When orthorhombic ordered Al$_{1.5}$In$_{0.5}$SbBi (Fmm2) is calculated with PBE+D3 (remark: doubtful: it includes the strain energy of another functional's geometry), the formation energy from the elements is 0.06 eV per atom. We ran vdW-DF-C09 on a 2D sheet of trigonal HfSeTe (P3m1) (1 layer) (remark: doubtful: it includes the strain energy of another functional's geometry) and found that its formation energy from the elements is -0.99 eV per atom. When Hf6ZrTiO16 (Amm2) is calculated with SevenNet-0 (machine-learned potential), the formation energy from the elements is -3.44 eV per atom. When trigonal Al$_2$Co (P-3m1) is calculated with PBEsol, the formation energy from the elements is -0.20 eV per atom. We ran PBEsol on orthorhombic ordered Sn$_{0.25}$Ge$_{0.25}$Si$_{0.5}$O$_2$ (Imm2) and found that its formation energy from the elements is -2.16 eV per atom. When rhombohedral NiCuSeTe (R3m) is calculated with BLYP (remark: doubtful: it includes the strain energy of another functional's geometry), the formation energy from the elements is 0.18 eV per atom. We ran PBE+D3(BJ) on monoclinic SbInSe$_2$Te (Cm) and found that its formation energy from the elements is -0.31 eV per atom. When monoclinic BiSb$_3$STe$_3$Se$_2$ (Cm) is calculated with MACE-MPA-0 (machine-learned potential) (remark: doubtful: it includes the strain energy of another functional's geometry), the formation energy from the elements is -0.14 eV per atom.